First-principles data

rev-vdW-DF2//r2SCAN+rVV10 gives the reaction Ru(tmm)(CO)3 → Ru(tmm)(CO)2* + CO (Ru(tmm)(CO)3 = tricarbonyl(trimethylenemethane)ruthenium) at a full inhibitor layer of pivalic acid (bound by tBuCOOH + OH* → C5H9O2* + H2O; 2.8 per nm²) on a-SiO2 slab with 4.1 surface OH per nm² (1.45 nm² surface unit cell) (remark: not checked against measurements; one patch of a glass that a learned potential made; the slab has a lower form) an ETS relative to the separated reactants of 2.19 eV, a ΔE‡ (from the adsorbed state) of 2.75 eV, an inhibitor-induced shift in transition-state energy (inhibited minus uninhibited surface, each at its best site) of 1.11 eV, a final-state energy with products adsorbed, relative to reactants at infinite separation of 1.97 eV and an overall reaction energy, separated reactants to separated products of 1.85 eV.
optB88-vdW//r2SCAN+rVV10 predicts that the reaction O-H* + acetone → O-(acetone·H)* on a-Al2O3 slab with 7.2 surface OH per nm² (1.11 nm² surface unit cell) (remark: r2SCAN+rVV10 missed its lab check on barriers; one patch of a glass that a learned potential made; the slab has a lower form) has an ETS relative to the separated reactants of 0.05 eV.
r2SCAN+rVV10 predicts that the reaction N-H* + MoCl5 → N-MoCl4* + HCl at a full inhibitor layer of octylphosphonic acid (bound by OctPO3H2 + NH2* → PC8H18O3* + NH3; 4.3 per nm²) on amorphous Si3N4 with 4.3 NH2 and 4.3 NH per nm² (1.16 nm² cell) (remark: not checked against measurements; from a constrained structure, not a true saddle; its edge-sharing tetrahedra may be unusually reactive; one patch of a glass that a learned potential made; other bonds change too; the slab has a lower form) has an ETS relative to the separated reactants of 4.09 eV, a ΔE‡ (from the adsorbed state) of 4.63 eV and an inhibitor-induced shift in transition-state energy (inhibited minus uninhibited surface, each at its best site) of 5.08 eV.
PBE0-D3(BJ) on r2SCAN+rVV10 geometries gives the reaction Si-CH3 + H2O → Si-OH + CH4 of one molecule with one Si-CH3 bond in OSG (SiCOH) with two methyl groups per three Si atoms (modeled as Si27C18O45H54) (3-bond average, typical sites) (remark: barely checked against measurements; the glass is a bond-switching model; probably about 0.2 eV too low, to judge by coupled cluster on molecules) a barrier height ΔE‡ relative to the infinitely separated molecule and glass of 1.88 eV and an energy barrier relative to the most stable pre-reaction complex at the bond of 2.24 eV.
PBE0-D3(BJ) on r2SCAN+rVV10 geometries gives the reaction Si-O + H2 → Si-H + H-O of one molecule with one Si-O bond in amorphous SiOCN with 11 at.% H (Si40O40N18C10H14 model) (at a representative 1.63 Å Si–O bond, attacked Si coordinated by 2 O, 1 N and 1 C, leaving O by 2 Si, Si–O–Si angle 126°) (remark: barely checked against measurements; the glass is a bond-switching model; probably about 0.2 eV too low, to judge by coupled cluster on molecules; the attacked bond doesn't fully break) a barrier height ΔE‡ relative to the infinitely separated molecule and glass of 2.68 eV and an energy barrier relative to the most stable pre-reaction complex at the bond of 2.84 eV.
rev-vdW-DF2 on r2SCAN+rVV10 geometries gives the reaction Si-O + HF → Si-F + H-O of one molecule with one Si-O bond in organosilica glass (SiCOH) with Si:CH3 = 3:1 (model composition Si30C10O55H30) (for a single site chosen for its low-energy product, bond length 1.63 Å, the Si under attack bound to 3 O and 1 C and the departing O to 2 Si at 151° to that bond) (remark: barely checked against measurements; the glass is a bond-switching model; probably about 0.2 eV too low, to judge by coupled cluster on molecules) a barrier height ΔE‡ relative to the infinitely separated molecule and glass of 0.69 eV and an energy barrier relative to the most stable pre-reaction complex at the bond of 0.71 eV.
ωB97M-V//r2SCAN+rVV10 gives the reaction [C6H6N]* + Hf(MeCp)2Me2 → Me* + [C6H6N]Hf(MeCp)2Me (Hf(MeCp)2Me2 = dimethylbis(methylcyclopentadienyl)hafnium) at a full inhibitor layer of aniline (bound by aniline + OH* → C6H6N* + H2O; 4.2 per nm²) on a-HfO2 slab with 6.7 surface OH per nm² (1.19 nm² surface unit cell) (remark: not checked against measurements; a higher saddle may lie on the way; from a constrained structure, not a true saddle; one patch of a glass that a learned potential made) an ETS relative to the separated reactants of 1.23 eV.
optB88-vdW//r2SCAN+rVV10 gives the reaction Ti(NMe2)4 → C8H23N4Ti* + H* (by C-H scission; Ti(NMe2)4 = tetrakis(dimethylamido)titanium) at a full inhibitor layer of (dimethylamino)trimethylsilane (bound by SiMe3(NMe2) → SiC5H14N* + ½ H2; 1.9 per nm²), less one molecule per cell, on bare Ru(0001) (1.57 nm² cell) (remark: not checked against measurements; an unconfirmed saddle; the inhibitors move aside, over an unknown barrier) an ETS relative to the separated reactants of -1.77 eV and an inhibitor-induced shift in transition-state energy (inhibited minus uninhibited surface, each at its best site) of 0.76 eV.